Calculated properties

Q: What does rVV10 give for C4H4I2ZnN2 (Imma) (at 1.5 GPa)?
A: The hole effective mass mh* harmonically averaged over directions is 0.547 m0.

Task: estimate the r2SCAN result for Y3PdLi2 (P4/mmm).
Answer: electronic density of states near the Fermi level (within about 0.2 eV) 0.882 states/eV per atom

Task: estimate the rev-vdW-DF2 result for orthorhombic Ga2O2ClBr (Pmm2, orthorhombic) (remark: doubtful).
Answer: hole effective mass mh* harmonically averaged over directions 1.313 m0

Q: What does r2SCAN+D3(BJ) give for triclinic C14H22Cl2Cu2N4O2 (P-1, triclinic) (at p = 6 GPa)?
A: The calculated smallest valence-to-conduction band gap at the same k-point is 0.887 eV.

Q: What does PBEsol give for TaMoW2 (Fm-3m)?
A: The Poisson's ratio (Hill) is 0.308, the longitudinal sound velocity vl (polycrystalline) is 5.201 km s⁻¹, the shear sound speed (polycrystalline) is 2.737 km s⁻¹ and the elastic Debye temperature θD is 361.9 K.

Q: What does MACE-MPA-0 (machine-learned potential) give for orthorhombic Ni2W3Ta (Cmmm, orthorhombic)?
A: The compression modulus is 262 GPa.

Task: estimate the r2SCAN result for trigonal La2UO6 (P-3m1, trigonal).
Answer: me* 3.79 m0

Q: What does HSEsol give for monoclinic MoNb2TaC4 (Cm, monoclinic) ([100]–[010] shear strain: +3.6%)?
A: The electronic density of states near the Fermi level (within about 0.2 eV) is 0.193 states/eV per atom, the strain energy is 12.67 meV per atom and the shearing stress is 10.47 GPa.